Within GGA-PBEsol, a Cd_Zn center (site 1 of 2) in monoclinic ZnAs2 (1 in 16) is found to have a substitution energy E_sub of 0.5 eV.

A P_As center in Y6MnAs2 (space group #157) (1 in 6) was studied in GGA-PBEsol, where its substitution energy E_sub equals 0.0 eV.

Within HSE06+D3(BJ), Bi substituting for Se (site 2 of 3) in Hf2Se3Te (space group Pm) (1 in 12) (remark: doubtful: it includes the strain energy of another functional's geometry) is found to have a substitution energy E_sub of 3.0 eV.

Within MS1, S substituting for N (next to 2 Hf, 2 Ti and 2 Zr) in HfZr2TiN2 (space group Amm2) (1 in 8) (remark: doubtful: it includes the strain energy of another functional's geometry) is found to have a substitution energy E_sub of 1.2 eV.

Cd substituting for In in Cu6InO8 (space group Fm-3m) (1 in 4) was studied in GGA-PBEsol, where its substitution energy E_sub equals 2.1 eV.

Within r²SCAN, a Se_S center (2-fold site) in KAsS3 (space group #1) (1 in 18) is found to have a substitution energy E_sub of 0.1 eV.

Ga substituting for Si in HfRh4Zn2Si (space group P4/mmm) (1 in 4) was studied in r²SCAN, where its substitution energy E_sub equals 0.0 eV.

Within rev-vdW-DF2, a Pb_Bi center (site 2 of 2) in GeBi4Se7 (space group #164) (1 in 12) is found to have a substitution energy E_sub of 0.3 eV.

A Ge_Bi center (site 2 of 4) in SrLa2Bi9 (space group #123) (1 in 18) was studied in HSE, where its substitution energy E_sub equals 0.6 eV.

A Zn_Ni center in Co2Pd3Ni (space group #8) (1 in 6) was studied in MACE-MPA-0 (machine-learned potential), where its substitution energy E_sub equals -0.8 eV.

A Hf_Nb center (site 1 of 4) in Ta2Nb7 (space group #12) (1 in 28) was studied in GGA-PBEsol, where its substitution energy E_sub equals 0.2 eV.

Within SevenNet-l3i5 (machine-learned potential), a Be_Al center (next to 4 As) in ordered AlP0.25As0.75 (space group #115) (1 in 16) is found to have a substitution energy E_sub of 0.5 eV.

A Nb_Zr center in Zr4AuAs (space group #124) (1 in 16) was studied in r²SCAN+D3(BJ), where its substitution energy E_sub equals 0.8 eV.

A Sn_Pt center (11-fold site) in Pt2Si (space group #157) (1 in 18) was studied in SCAN+rVV10 (remark: doubtful: it includes the strain energy of another functional's geometry), where its substitution energy E_sub equals 2.2 eV.

As substituting for Sb (site 1 of 3) in In2Al2PSb3 (space group P1) (1 in 12) was studied in r²SCAN, where its substitution energy E_sub equals -0.4 eV.

Within r²SCAN+SOC, As substituting for Ge (next to 2 Ge, 2 Ni and 4 Pd) in Pd3NiGe4 (space group Pm) (1 in 16) (remark: doubtful: it includes the strain energy of another functional's geometry) is found to have a substitution energy E_sub of 0.2 eV.

Br substituting for S (site 2 of 3) in AlPS3Se (space group P1) (1 in 18) was studied in SevenNet-0 (machine-learned potential), where its substitution energy E_sub equals -0.2 eV.

Within WC, a Pt_Zn center in stannite Cu2ZnGeTe4 (1 in 4) (remark: doubtful: it includes the strain energy of another functional's geometry) is found to have a substitution energy E_sub of 1.0 eV.

Within r²SCAN, a Mg_Ga center (site 1 of 2) in GaB2P3 (space group #156) (1 in 8) is found to have a substitution energy E_sub of 0.2 eV.

Within GGA-PBEsol, a Ru_Cu center in CuBC4N4 (space group #215) (1 in 4) is found to have a substitution energy E_sub of 2.9 eV.

Within r²SCAN, Cu substituting for Zn in ScAg2ZnF7 (space group Imm2) (1 in 4) is found to have a substitution energy E_sub of 2.3 eV.

Within SOGGA, a Sn_S center in orthorhombic AgCNS (space group #58) (1 in 8) is found to have a substitution energy E_sub of 2.0 eV.

A Bi_Pb center (site 4 of 5) in Pb5SnSSe5 (space group #1) (1 in 15) was studied in AM05 (remark: doubtful: it includes the strain energy of another functional's geometry), where its substitution energy E_sub equals 0.7 eV.

Within PET-OMat-S (machine-learned potential), a Sc_Y center in Y2NbIr3 (space group #194) (1 in 12) is found to have a substitution energy E_sub of 0.0 eV.